First-principles data

With OFR2, we obtain for Hf2La2O5Se2 (#139) an optical transition energy (median) of 6.532 eV. Calculations on LaY5Sc2O12 (P1) (at 3 GPa) with DFT-PBEsol yield an optical transition energy (median) of 8.549 eV. With DFT-PBEsol, we obtain for BaSr3O8 (Pmm2) (+3.38% shear strain between [001] and [100]) an optical transition energy (median) of 9.349 eV, a strain energy E_s of 2.263 meV per atom and a τ of 1.192 GPa. Calculations on the Li-Nb-Co-Al compound LiNbCoAl (#216) (-2.4% [110] uniaxial strain, lateral dimensions fixed) with DFT-PBEsol yield an optical transition energy (median) of 2.195 eV, a strain energy E_s of 7.405 meV per atom and an applied uniaxial stress (σ > 0 for tension) of -7.709 GPa. Calculations on Al2PSb (#122) (P = 2 GPa) with TPSS yield an optical transition energy (median) of 4.236 eV. With DFT (LDA), we obtain for HfS3Se5Sn3 (#156) (ε_biax = +2% in the (0001) plane) an optical transition energy (median) of 3.603 eV, a strain energy E_s of 7.568 meV per atom and an average in-plane stress (σ_xx + σ_yy)/2 (tensile > 0) of 2.554 GPa. Calculations on Al4BInN6 (#8) with DFT-r2SCAN yield an optical transition energy (median) of 8.747 eV. With AM05, we obtain for N2TeZr2 (#71) (ε_biax = +1% in the (001) plane) an optical transition energy (median) of 3.631 eV. Calculations on AuO8P3 (#12) with SCAN+rVV10 yield an optical transition energy (median) of 11.92 eV. With DFT-PBEsol, we obtain for calcium tungsten sulfide (CaWS4) (#88) an optical transition energy (median) of 3.528 eV. With mTASK, we obtain for pyrochlore Lu2O7Pt2 (ε_biax = -3.6% in the (111) plane) an optical transition energy (median) of 6.470 eV. With DFT-r2SCAN, we obtain for sodium cadmium indium sulfide (NaCd2InS4) (#38) an optical transition energy (median) of 6.035 eV and a ΔE relative to the I-42m configuration of 76.43 meV per atom. Calculations on Ca3ZnO4 (Amm2) with DFT-PBEsol yield an optical transition energy (median) of 7.565 eV. Calculations on O8Si2SnZr (#82) (ε_biax = -3% in the (001) plane) with DFT-r2SCAN yield an optical transition energy (median) of 10.78 eV, a strain energy E_s of 28.29 meV per atom and an average in-plane stress (σ_xx + σ_yy)/2 (tensile > 0) of -15.33 GPa. With rev-vdW-DF2, we obtain for In2PbF4 (I4/mmm) an optical transition energy (median) of 4.136 eV. Calculations on CaBi2ZrO6 (R3) with MS2 yield an optical transition energy (median) of 6.098 eV. With r²SCAN+rVV10, we obtain for BiBrPo (#156) (+3% [11-20] uniaxial strain, lateral dimensions fixed) an optical transition energy (median) of 3.268 eV, a strain energy E_s of 4.964 meV per atom and an applied uniaxial stress (σ > 0 for tension) of 1.483 GPa. With Hartree-Fock, we obtain for Ga3SbSe2Te4 (#6) an optical transition energy (median) of 8.799 eV. Calculations on ClScSe (#59) with r²SCAN+D3(BJ) yield an optical transition energy (median) of 5.190 eV. Calculations on sulphur dioxide (#41) (+0.8% uniaxial strain parallel to [100]) with r²SCAN+D3(BJ) yield an optical transition energy (median) of 9.460 eV, a strain energy E_s of -0.017 meV per atom and an applied uniaxial stress (σ > 0 for tension) of 0.135 GPa. With DFT-r2SCAN, we obtain for magnesium gallium tin nitride (MgGa2SnN4) (#25) an optical transition energy (median) of 6.762 eV and a ΔE relative to the I-42m configuration of 44.84 meV per atom. Calculations on Ca2O8Si3 (#12) ((001) plane strained biaxially by +1%, remaining dimensions unchanged) with DFT-PBEsol yield an optical transition energy (median) of 11.59 eV, a strain energy E_s of 1.873 meV per atom and an average in-plane stress (σ_xx + σ_yy)/2 (tensile > 0) of 3.327 GPa. Calculations on cadmium metaniobate (#12) (ε_biax = -3.6% in the (001) plane) with LAK yield an optical transition energy (median) of 8.081 eV. With r²SCAN+D3(BJ), we obtain for Ga5H9 (I4mm) (at 0.5 GPa) an optical transition energy (median) of 5.477 eV.